Simulation summary

When WPd2Au (space group R-3m) is calculated with PET-MAD-S 1.6 (machine-learned potential), the G_H is 49.42 GPa, the E_Hill is 135.0 GPa, the second-order elastic constant C11 is 268.8 GPa, the second-order elastic constant C12 is 166.0 GPa, the second-order elastic constant C13 is 92.69 GPa and the second-order elastic constant C33 is 278.9 GPa.
We ran r2SCAN+D3(BJ) on C10H4N4S4 (space group P21/c) (remark: doubtful) and found that its directionally averaged hole effective mass (harmonic mean) is 1.142 m0.